{"formula": "Ag2TeF6", "sg": "#148", "xc": "r²SCAN+D3(BJ)", "ΔH_f [eV/atom]": -1.65}
{"formula": "Cu2Ag3", "sg": "Immm", "xc": "LDA", "ΔH_f [eV/atom]": 0.11}